Calculated properties

At the r2SCAN meta-GGA level, monoclinic CaAl₂SiO₆ in No. 5 shows a volume per atom of 10.5 Å³ per atom.

According to r2SCAN meta-GGA, hexagonal BaSc₈Zr₃₁ in No. 187 has a K_0 of 82 GPa.

According to r2SCAN+rVV10, tetragonal CaV₂O₆ in No. 139 has a modulus of elasticity in shear of 40 GPa and a modulus of elasticity in tension of 98 GPa.

At the r2SCAN meta-GGA level, NiInSn in F-43m shows a magnetic moment of 0.00 μ_B/atom.

At the r2SCAN+rVV10 level, the (001) surface of Ta3S in P4/nmm shows a surface energy of 0.34 J/m2.

In experiments on NiPS3 (C2/m), the band gap is 1.6 eV (monoclinic, approximate). According to HSE06 hybrid DFT, NiPS3 in C2/m has a theoretical direct band gap of 3.01 eV.

At the r2SCAN meta-GGA level, Zr2N in I41/amd shows a modulus of elasticity in shear of 92 GPa and a modulus of elasticity in tension of 234 GPa.

At the HSE06+D3 level, rhombohedral Pd₂Cu₂Zn in No. 160 shows a density of 10.59 g cm⁻³ and an energy relative to the most stable decomposition products of 48 meV atom⁻¹.

According to r2SCAN meta-GGA, orthorhombic KCuGeS₃ in No. 17 has a magnetic moment of 0.00 μ_B/atom.

According to r2SCAN meta-GGA, monoclinic Cs₂ZnGeS₄ in No. 5 has a magnetic moment of 0.00 μ_B/atom.

According to PET-MAD, on structures that it relaxed and DFT didn't, a (101)-oriented surface of orthorhombic Pd₂PtAl₆ in No. 71 (remark: on (101), O next to Al, H to Pt) has a dissociation barrier of adsorbed H₂O (MLIP, on MLIP-relaxed structures) of 0.37 eV, a transition-state energy E_TS for dissociative adsorption of H₂O (ML force field for both relaxation and energies) of -0.36 eV and a co-adsorption energy of neighbouring H₂O fragments from a machine-learning interatomic potential at its own optimised geometries of -1.19 eV.

According to HSE06 hybrid DFT, AlTaO4 in P2/c has a theoretical bandgap of 5.31 eV.

At the r2SCAN meta-GGA level, orthorhombic Sc₄SbS₂ in No. 63 shows a particle elongation (Gibbs–Wulff construction) of 1.24, a flatness of the equilibrium crystal shape of 1.02, a Wulff area fraction of the main facet family of 57 %, a weighted surface energy of the Wulff shape of 0.91 J/m2, an E_form (5 nm NP) of -1.426 eV/atom and a Wulff shape sphericity Ψ of 0.89.

At the r2SCAN+U level, a (110)-oriented surface of tetragonal Rh₂WO₆ in No. 136 shows a work function φ of 5.85 eV.

According to r2SCAN+rVV10, the (10-2) surface of ZnTiN2 in P21 has a surface energy of 1.78 J/m2.

At the r2SCAN meta-GGA level, cubic LiSbSe₂ in No. 227 shows an electronic part of the relative permittivity at the r²SCAN level of 12.27.

At the the study of a defect (r2SCAN+rVV10, against HSE06's band edges) level, a H interstitial defect in monoclinic In₈Al₄SbAs₁₁ in No. 6 shows a ΔH_f of the defect at E_F = E_VBM + E_g/2 in its most favorable growth limit of 1.79 eV.

According to HSE06 hybrid DFT, BaMg(PO4)F in P21/c has a theoretical bandgap of 6.81 eV.

At the r2SCAN meta-GGA level, Ca2RuO4 in Pbam shows a density of 4.72 g cm⁻³ and a cohesion energy of 5.53 eV/atom.

At the r2SCAN+rVV10 level, tetragonal NaCa(BF₄)(SO₄) in No. 119 shows a modulus of elasticity in shear of 24 GPa and a modulus of elasticity in tension of 64 GPa.

According to r2SCAN meta-GGA, orthorhombic Pt₂GaSb in No. 59 has a theoretical bandgap of 0.00 eV.

According to r2SCAN meta-GGA, a (100)-oriented surface of orthorhombic BaMgSe₂ in No. 62 has a surface energy of 0.50 J/m2.

According to r2SCAN meta-GGA, cubic Ba₆Y₆RhPd₂₄Zn₈ in No. 221 (species: N2 O2) has an energy liberated on incorporation of N₂ of 5.44 eV per molecule, a gravimetric N₂ uptake in the first step of 0.7 %, an energy liberated on incorporation of O₂ of 11.31 eV per molecule and a gravimetric O₂ uptake in the first step of 1.0 %.

At the r2SCAN meta-GGA level, BiSbO3 in Pna21 shows a modulus of elasticity in shear of 24 GPa and a modulus of elasticity in tension of 55 GPa.